Cu (copper) in R-3m, (0001) surface, 12.4 Å thick film by LDA => density of states within about 0.2 eV of the Fermi level 0.321 states/eV per atom
Pd2RhY3Mg3 in P-62m, (10-10) surface, 19.0 Å thick film by r²SCAN => density of states within about 0.2 eV of the Fermi level 0.697 states/eV per atom
Ti4Nb4Ir in I4/mmm by HSE06 => density of states within about 0.2 eV of the Fermi level 1.057 states/eV per atom
Pt3Co4 in I4/mmm, (101) surface, 7.9 Å thick film by PBEsol => density of states within about 0.2 eV of the Fermi level 1.241 states/eV per atom, spin polarisation near the Fermi level -56.29 %, largest spin moment on one atom 2.009 μB
MgYSc in P4/nmm, (001) surface, 13.8 Å film by WC => density of states within about 0.2 eV of the Fermi level 1.887 states/eV per atom
Al2Ni2Co in I4/mmm by r²SCAN+rVV10 (remark: doubtful) => density of states within about 0.2 eV of the Fermi level 0.475 states/eV per atom
TaGe in P213, (001) surface, 5.1 Å thick film by HSE12 => density of states within about 0.2 eV of the Fermi level 0.357 states/eV per atom
Sn2In6Mg in P-3m1, (10-10) surface, 9.0 Å thick film by HSE06 (remark: doubtful) => density of states within about 0.2 eV of the Fermi level 0.291 states/eV per atom